Calculations on AgLiCs2Se2 (space group Ibam, #72) with r2SCAN+rVV10 yield an average volume per atom of 29 Å^3/atom.

Calculations on C18H15IO2S (space group P21, #4) with r2SCAN+rVV10 yield an average volume per atom of 10 Å^3/atom.

With r2SCAN+rVV10, we obtain for SiCl3F (space group Pnma, #62) an average volume per atom of 26 Å^3/atom.

Calculations on AmLiFr2I6 (space group Fm-3m, #225) with r2SCAN+rVV10 yield an average volume per atom of 43 Å^3/atom.

Calculations on Mo2LuNaO8 (space group I-4, #82) with r²SCAN yield an average volume per atom of 12 Å^3/atom.

Calculations on MoCdPoO6 (space group P-421m, #113) with r2SCAN+rVV10 yield an average volume per atom of 14 Å^3/atom.

With r2SCAN+U+rVV10, we obtain for Cs2CaMnCl6 (space group Fm-3m) an average volume per atom of 28 Å^3/atom.

With r²SCAN, we obtain for Pd2La6C (space group P21/c, #14) an average volume per atom of 29 Å^3/atom.

With r²SCAN, we obtain for Y2Cu4Zn3Al (space group P-4m2) an average volume per atom of 17 Å^3/atom.

Calculations on CuPb2Cs3Cl9 (space group C2/m, #12) with r2SCAN+U+rVV10 yield an average volume per atom of 31 Å^3/atom.

Calculations on YHfRu2 (space group Fm-3m) with r²SCAN yield an average volume per atom of 18 Å^3/atom.

Calculations on InPt4Nd (space group F-43m, #216) with r²SCAN yield an average volume per atom of 19 Å^3/atom.

With r²SCAN, we obtain for Y(SH)3 (space group P63/m) an average volume per atom of 16 Å^3/atom.

With r²SCAN, we obtain for Ga4Mg (space group I4/mmm, #139) an average volume per atom of 19 Å^3/atom.

Calculations on Zn2Zr3La2 (space group R3m, #160) with r²SCAN yield an average volume per atom of 25 Å^3/atom.

Calculations on Bi2SbAs3 (space group Pmmn, #59) with r2SCAN+rVV10 yield an average volume per atom of 26 Å^3/atom.